Simulation summary

mixed SH- and H-terminated Ge(100)-(2×1), one of each on every dimer, SH all on one side of the dimer row, reaction S-H* + Si2Cl6 → S-Si(SiCl3)Cl2* + HCl (first ligand exchange; SiCl3 = trichlorosilyl), lateral cell area of 1.28 nm² / r2SCAN+rVV10 / length of the newly formed Si-S bond in the product: 2.10 Å